{"compound": "Ca2Nb3Ge4", "space_group": "Pnma", "method": "r2SCAN", "mean formation energy of a set of vacancies [eV]": 1.97}
{"compound": "TiMnAl", "space_group": "P3m1", "method": "r2SCAN", "mean formation energy of a set of vacancies [eV]": 1.03}
{"compound": "Y2Ga2Sb", "space_group": "R-3m", "method": "r2SCAN", "mean formation energy of a set of vacancies [eV]": 2.18}
{"compound": "Zr6Ni16Si7", "space_group": "Fm-3m", "method": "r2SCAN", "mean formation energy of a set of vacancies [eV]": 1.95}
{"compound": "eta-phase (Nb3Ni2Si)", "method": "r2SCAN", "mean formation energy of a set of vacancies [eV]": 2.38}
{"compound": "ThBi2", "space_group": "Pnma", "method": "r2SCAN+rVV10", "mean formation energy of a set of vacancies [eV]": 1.43}
{"compound": "Ti3ReNiCu3", "space_group": "P4mm", "method": "r2SCAN", "mean formation energy of a set of vacancies [eV]": 2.05}
{"compound": "ThFe3Co2", "space_group": "P6/mmm", "method": "r2SCAN", "mean formation energy of a set of vacancies [eV]": 1.94}
{"compound": "Y2NiCu3", "space_group": "P21/m", "method": "PBEsol", "mean formation energy of a set of vacancies [eV]": 1.36}
{"compound": "Zr3CoSi3", "space_group": "C2/m", "method": "r2SCAN", "mean formation energy of a set of vacancies [eV]": 2.39}
{"compound": "Ba4NiPt3Si4", "space_group": "R3", "method": "r2SCAN", "mean formation energy of a set of vacancies [eV]": 2.11}
{"compound": "Mn3Ni5", "space_group": "Cmmm", "method": "r2SCAN", "mean formation energy of a set of vacancies [eV]": 1.77}
{"compound": "Hf3W2NiCu3", "space_group": "I4mm", "method": "r2SCAN", "mean formation energy of a set of vacancies [eV]": 2.06}
{"compound": "Ti6PdAu", "space_group": "P4/mmm", "method": "r2SCAN", "mean formation energy of a set of vacancies [eV]": 1.38}
{"compound": "Ti2CoAl3", "space_group": "P-4m2", "method": "r2SCAN", "mean formation energy of a set of vacancies [eV]": 1.54}
{"compound": "Nb2Mn2FeSi", "space_group": "Cmcm", "method": "r2SCAN", "mean formation energy of a set of vacancies [eV]": 2.82}
{"compound": "Ca4AgZn3", "space_group": "Pmm2", "method": "r2SCAN", "mean formation energy of a set of vacancies [eV]": 1.10}
{"compound": "NbSiSb", "space_group": "P4/nmm", "method": "r2SCAN", "mean formation energy of a set of vacancies [eV]": 2.26}
{"compound": "ZrNbNi3Si", "space_group": "R3m", "method": "r2SCAN", "mean formation energy of a set of vacancies [eV]": 1.98}
{"compound": "AcAl2", "space_group": "I4_1/amd", "method": "r2SCAN", "mean formation energy of a set of vacancies [eV]": 2.09}
{"compound": "Sc2CoAl3", "space_group": "P6_3/mmc", "method": "r2SCAN", "mean formation energy of a set of vacancies [eV]": 2.12}
{"compound": "Y5Sn4", "space_group": "Pnma", "method": "r2SCAN", "mean formation energy of a set of vacancies [eV]": 1.72}
{"compound": "V2Tc", "space_group": "Cmmm", "method": "r2SCAN", "mean formation energy of a set of vacancies [eV]": 3.27}
{"compound": "V6TcRh", "space_group": "I4/mmm", "method": "r2SCAN", "mean formation energy of a set of vacancies [eV]": 3.11}